Calculated properties

formula, functional, remark, r(Ti···C) of the scissile bond in the transition structure [Å], TS imaginary mode frequency with a frozen slab (absolute value) [cm^-1], net QTAIM charge on the adsorbate in the transition state [e], ΔZPE‡ (forward) [eV]
reaction Ti(CH2)(CH3)Cp2* → Ti(CH3)Cp2* + CH2* on Si/Ti-terminated C54-TiSi2(131) (axes a < b < c), rev-vdW-DF2, "a lower path, on which other bonds change too, may exist", 2.96, 128, -2.27, 0.04